As substituting for Si at the Σ3 (111)[1-10] symmetric tilt grain boundary in diamond-cubic Si, most stable site, charge 0, one solute atom per 1.16 nm²
functional: DFT (r2SCAN)
remark: a carrier is delocalized, so it depends on the cell's size
shortest As-Si distance from the solute: 2.43 Å
Bader charge of the As solute: -1.12 e
Voronoi volume of the As solute: 21.4 Å³

SiCl4* → SiCl3* + Cl* on O-precovered, Si-terminated Mo3Si(110) (16.3 O/nm²), lateral cell area: 1.35 nm²
functional: harmonic transition-state theory on RPBE//rev-vdW-DF2
remark: the barrier may be too high, as the path starts above the reactants' lowest state; the surface itself rearranges; counts from the reactant's rearranged layer; the top may be too high, as its layer is in a higher form than the reactant's; the search may have missed a lower arrangement of the layer; may include a further rebuilding of the surface; the barrier may be too low, as DFT didn't follow the whole path; a lower path may have been missed; may be too fast, as any rise to the separated fragments isn't counted
log10 of the reaction probability per collision from the gas (300 °C, if the layer doesn't block it): -21.4

amorphous In-Zn oxide (In:Zn = 5:1), O atom (neighbours In at 2.10 Å (which has 5 O), In at 2.14 Å (5 O), In at 2.19 Å (5 O); 3.18 Å from the defect) at an O vacancy (charge +2; the missing O was bonded to 3 In; nearest metals In at 2.3 Å, In at 2.5 Å, In at 3.2 Å, In at 3.6 Å and In at 3.7 Å), 1 eV broadening, energy scale calibrated to ZnO's measured peak
functional: r²SCAN with a full core hole
remark: such values missed their lab check; a learned potential made the glass; includes a lasting rearrangement of the glass
peak energy of the O K-edge absorption (5th of 5 peaks): 545.6 eV

TaSi2 [P6222], C40 structure, in shear on (0001) along [01-10], other stresses relaxed
functional: DFT (r2SCAN)
distance between the Si-Si neighbours that the load stretches most (at 0% shear strain): 2.547 Å
distance between the Si-Si neighbours that the load stretches most (at 1.4% shear strain): 2.553 Å
distance between the Si-Si neighbours that the load stretches most (at 3.5% shear strain): 2.564 Å
distance between the Si-Si neighbours that the load stretches most (at 7% shear strain): 2.586 Å
distance between the Si-Si neighbours that the load stretches most (at 10.5% shear strain): 2.617 Å
distance between the Si-Si neighbours that the load stretches most (at 14% shear strain): 2.654 Å

slab model of the orthorhombic Pca21 ZrO2 (011) surface (free-standing, 8 cation layers), polar c axis, 38 Å² surface cell with 1 H2O adsorbed per face and 1 H⁺ moved from the P+ face to the P− face
functional: r²SCAN on r²SCAN+rVV10 geometries
remark: not checked against measurements; the bare film is only metastable
energy change from the bare film (per cell, taking up H2O, negative if favorable): -4.187 eV

2H-WS2 [P63/mmc], vacancy of W, net spin 0 μB at charge 0 and 1 μB at charge -1
functional: hybrid DFT (HSE06)
remark: such values missed their lab check
relaxation energy (charge 0, from the geometry of charge -1): 0.07 eV
Huang Rhys factor (charge 0, from the geometry of charge -1): 4.8
effective phonon energy (charge 0, along the 0/-1 configuration coordinate): 16 meV
relaxation energy (charge -1, from the geometry of charge 0): 0.09 eV
Huang Rhys factor (charge -1, from the geometry of charge 0): 5.3
effective phonon energy (charge -1, along the 0/-1 configuration coordinate): 17 meV

the gas-phase protolysis Nb(CH3O)2Cl3 + CH3OH → Nb(CH3O)3Cl2 + HCl
functional: ωB97X-D3(BJ)
Nb-O distance (new bond in the first product): 1.85 Å
Nb-O Mayer bond order (new bond in the first product): 1.05
Hirshfeld charge on the Nb in the first product: 0.89 e
H-Cl distance (new bond in the second product): 1.28 Å
H-Cl Mayer bond order (new bond in the second product): 0.99

otherwise H-covered Ge(001)-2×1, reaction Si3H8(g) → Si2H5* + SiH3* (dissociative adsorption; Si2H5 goes to the Ge atom and SiH3 to the Sn atom) at the two atoms of one dimer (bare Ge and bare Sn), 2.56 nm² cell
functional: HSE06-D3(BJ)//r²SCAN+rVV10
remark: not checked against measurements; one fragment hasn't reached its own site; other bonds change too
reaction energy (from the separated reactants to the product): -0.83 eV

perovskite BaZrO3 with 1 Bi_Ba and 1 Na_Ba substitutions in 8 formula units, most stable configuration found, stress-free, Pm symmetry
functional: DD-PBE0 on r²SCAN+rVV10 geometries
remark: not checked against measurements
theoretical band gap: 5.2 eV

otherwise H-covered diamond(111), reaction PH3(g) → PH2* + H* (dissociative adsorption) at two neighbouring top atoms (bare C and bare C), 0.88 nm² cell
functional: rev-vdW-DF2//r²SCAN+rVV10
remark: r2SCAN+rVV10 missed its lab check on barriers; a spin crossing wasn't calculated; its electronic state is in doubt
activation barrier (from the adsorbed state): -0.02 eV
reverse barrier: 3.17 eV
overall barrier (largest rise from any state to a later one): 0.00 eV

perovskite SrHfO3 with 2 Bi substituting for Sr and 1 Sr vacancy per 8 formula units, most stable of the arrangements considered, mechanically free, symmetry Pm, pseudocubic a, b, c from shortest to longest
functional: DFT (LDA)
remark: not checked against measurements; includes local shifts around the defects
mean polar displacement of Hf along a: 0.000 Å
mean polar displacement of Hf along b: 0.019 Å
mean polar displacement of Hf along c: 0.041 Å

cleavage of hydrogen from surface-bound SiHBr, with SiBr and H both staying adsorbed, on Mo5Si3(110) terminated by silicon
functional: r²SCAN+rVV10//rev-vdW-DF2
remark: not checked against measurements
reaction energy (each species adsorbed separately): -0.29 eV

amorphous indium-zinc oxide (1:3 In:Zn), Zn atom (bonded to 4 O at 1.92 to 2.00 Å), quenched structure 6, no defects
functional: r²SCAN with semicore states
remark: such values missed their lab check; a learned potential made the glass
quadrupole coupling C_Q of ⁶⁷Zn: -16.6 MHz

ZnMgO2 [Pmc21, No. 26], Bi dopant on a Zn site, alloy with ordered site occupancies
functional: DD-RSH-CAM
emission width at 300 K (electron capture at charge +2): 0.64 eV

fluorinated anatase TiO2(001) with 4.7 terminal F per nm², after replacement of 4.7 O per nm² by 2 F each, removal of one surface atom as TiF4(g), A = 1.28 nm² per surface cell
functional: RPBE//r²SCAN+rVV10
remark: not checked against measurements; a rebuilt layer, which a real surface needn't reach; an upper bound
removal energy (at the easiest site found, with any ligands taken from the surface): 0.94 eV

NbSi2 [P6222, No. 180], Na dopant on a Nb site
functional: optB86b-vdW on r²SCAN geometries
remark: not checked against measurements
solution energy (against bulk Na and bulk Nb): 3.91 eV

Si dangling bond (backed by three O) with added NH2 near the interface of SiO2 on Si0.5Ge0.5(001) strained to Si, 3.2 angstroms inside the SiO2 (amorphous) from interface 2
functional: HISS
remark: one site in one model; shallow levels aren't counted; a lower structure may be missing; its depth differs with its charge
stable charge across the gap of Si0.5Ge0.5: 0.00 e

substitutional H on an O site in amorphous tin zinc oxide (Sn/Zn = 2/1), site mean
functional: DD-PBE0
remark: a learned potential made the glass; not checked against measurements; leaves out levels buried in the valence band, so may be too shallow; some of its traps are shallow in r2SCAN, and may ionise in a larger cell
filled Kohn-Sham defect level relative to the conduction band minimum (charge -1): -1.53 eV

a shorted capacitor of tetragonal (P4mm) PbZr0.5Ti0.5O3 (001) between Cu(001) electrodes, 16 cation planes thick, ending in (Zr,Ti)O2 below and PbO above, ordered alloy, fcc Cu strained to fit the film, single domain, polarized toward the top interface
functional: PBEsol with a finer k-mesh on r²SCAN+rVV10 geometries
remark: the same calculation in HSE06 missed its lab check
electron barrier (interface that the polarization points away from): 1.20 eV
electron barrier (interface that the polarization points toward): 0.77 eV
hole barrier (interface that the polarization points away from): 1.20 eV
hole barrier (interface that the polarization points toward): 1.63 eV

amorphous indium-zinc oxide (1:2 In:Zn), O atom (bonded to 4 Zn; 3.44 Å from the defect) at an O vacancy (charge +2; the missing O was bonded to 1 In and 3 Zn; nearest metals Zn at 2.1 Å, Zn at 2.3 Å, In at 2.6 Å, Zn at 2.9 Å and Zn at 2.9 Å)
functional: DFT (r2SCAN)
remark: such values missed their lab check; a learned potential made the glass
quadrupole coupling C_Q of ¹⁷O: -1.89 MHz
field-gradient asymmetry η: 0.60

gaseous Sn(acac)2, name: bis(acetylacetonato)tin
functional: binary-encounter-Bethe (BEB) theory on G0W0 levels//ωB97X-D3(BJ)
remark: not checked against measurements
total electron-impact ionization cross section at 10 eV: 0.697 Å²
total electron-impact ionization cross section at 12 eV: 2.15 Å²
total electron-impact ionization cross section at 15 eV: 5.34 Å²
total electron-impact ionization cross section at 20 eV: 12.9 Å²
total electron-impact ionization cross section at 30 eV: 24.1 Å²
total electron-impact ionization cross section at 50 eV: 33.6 Å²

titanium-doped tetragonal-phase HfO2 (P42/nmc), doping level 12.5% of cation sites, epitaxially strained to the (001) plane of the polar phase at 0% biaxial strain, in its own lowest-energy orientation, single Hf28Ti4O64 SQS
functional: DFT (r2SCAN)
remark: the same calculation in r2SCAN+rVV10 missed its lab check; the tetragonal cell is distorted, and is tetragonal only on average
energy relative to the polar Pca21 film: 33.6 meV per formula unit

Al3Ru2 [I4/mmm, No. 139], Co dopant on a Ru site, element-rich limits at μi = μi(pure element) or where a vacancy formation energy reaches zero, other compounds neglected
functional: RPBE on r²SCAN geometries
remark: not checked against measurements
solution energy (Ru-rich, Co from bulk Co): 0.51 eV
solution energy (Al-rich, Co from bulk Co): -1.17 eV

the reaction HfNF3* + H* → HfNF2* + HF* on Hf/N-terminated HfN(100)
functional: r²SCAN+rVV10//rev-vdW-DF2
remark: the same calculation in rev-vdW-DF2 missed its lab check; a much lower path may exist; the saddle is mainly another motion than the bond's breaking; a reactant or product has no intact minimum
activation barrier from the separately adsorbed reactants: 3.78 eV

α-quartz SiO2 [P3221], Ga on Si's site next to interstitial Li, charge -1, spin 1/2, about C1 symmetry, nucleus: O with 1 Si at 1.58 Å, 1 Li at 1.82 Å and 1 Ga at 2.01 Å, 2.01 Å from the atom with the most spin
functional: hybrid DFT (HSE06)
remark: this charge is never the stable one
isotropic ¹⁷O hyperfine coupling a: -31.8 MHz
axial ¹⁷O hyperfine coupling b (A∥ = a + 2b): -1.40 MHz
quadrupole coupling eQVzz/h of ¹⁷O: -4.23 MHz
field-gradient asymmetry η: 0.24
net spin on the atom (in its Voronoi cell): 0.012 electrons
net s spin on the atom (in its PAW sphere): 0.003 electrons

alpha-Al2O3 [R-3c, No. 167], interstitial Ru, charge 0, spin 1, about S6 symmetry, nucleus: Al with 6 O at 1.84 to 1.98 Å, 3.69 Å from the atom with the most spin, mean of 6 alike
functional: r²SCAN on HSE06 geometries
remark: the ground state is unsure; the isotropic part lacks core polarization
isotropic ²⁷Al hyperfine coupling a: 3.70 MHz
axial ²⁷Al hyperfine coupling b (A∥ = a + 2b): 0.49 MHz

amorphous indium gallium zinc oxide with an atomic ratio of In:Ga:Zn = 1:4:1, Ga atom (bonded to 4 O; 3.32 Å from the defect) at an O vacancy (charge 0; the missing O was bonded to 1 In, 1 Ga and 1 Zn; nearest metals Ga at 1.5 Å, In at 1.6 Å, Zn at 2.2 Å, Ga at 3.3 Å and Ga at 3.6 Å)
functional: LAK on r²SCAN geometries
remark: such values missed their lab check; a learned potential made the glass
quadrupole coupling C_Q of ⁷¹Ga: 19.3 MHz

initially clean Mo(110) surface with F at a coverage of 1.2 × 10¹⁴ cm⁻², recoil ejection of MoF from the surface, whole MoF group kicked away from the surface along its normal, ligands shared with neighbours included, 10 Mo-Mo and 2 F-Mo surface bonds, Mo 1.48 Å below the topmost atom, 0.84 nm² slab cell at 0 K, single trajectory, 9.008 eV recoil
functional: r²SCAN molecular dynamics
force pulling the MoF back (at 14.63 fs): 3.43 eV/Å
force pulling the MoF back (at 29.58 fs): 3.07 eV/Å
force pulling the MoF back (at 45.95 fs): 2.11 eV/Å
force pulling the MoF back (at 62.73 fs): 2.21 eV/Å
force pulling the MoF back (at 84.95 fs): 2.07 eV/Å
force pulling the MoF back (at 111.1 fs): 1.60 eV/Å

Nb2N [P-31m, No. 162], Cl_i diffusion, resting state: Cl_N + kicked-out N
functional: RPBE on rescaled r²SCAN geometries
remark: not checked against measurements; the lowest interstitial has a host atom off its site, which may take a high barrier to reach; in the undisturbed crystal it would dissolve less, bind to vacancies more strongly and perhaps move faster; the small cell strains the saddle, raising its energy; reaching this path from the most stable site may cost more
migration barrier for diffusion in three dimensions (without zero-point energy): 2.55 eV
migration barrier for diffusion in three dimensions (with zero-point energy from r2SCAN): 2.55 eV

w-AlN, antisite Al on the N sublattice, net spin moment: 0 μB for charge +4, 1 μB for charge +3
functional: DFT (r2SCAN)
remark: the same atoms are lower as another defect; one charge is never the lowest (negative U); an unsure charge correction; one vibration describes it poorly; from an extrapolated curve; such barriers missed their lab check, and real ones can be far lower
classical capture barrier from the configuration-coordinate curves (electron capture at charge +4): 2.35 eV

reaction Al(EtCp)(CH3)* → Al(EtCp)* + CH3* on Al-terminated Ni2Al3(10-11)
functional: harmonic transition-state theory on RPBE//rev-vdW-DF2
remark: an adsorbate's ring lies on the surface, and has nearly left its metal; the barrier may be too low, as DFT didn't follow the whole path
log10 of the forward rate constant in s⁻¹ (200 °C): 11.9
log10 of the forward rate constant in s⁻¹ (300 °C): 12.2
log10 of the forward rate constant in s⁻¹ (400 °C): 12.5

ZnMgSe2 [P-4m2, No. 115], Nb dopant on a Zn site, alloy with ordered site occupancies
functional: DD-RSH-CAM
zero phonon line (electron capture at charge +2): 2.82 eV
relaxation energy (electron capture at charge +2): 0.42 eV
mean phonon energy (electron capture at charge +2): 31 meV
lower bound on the Huang Rhys factor (electron capture at charge +2): 13.6
classical barrier to nonradiative capture (electron capture at charge +2): 3.48 eV
emission peak if radiative (electron capture at charge +2): 2.40 eV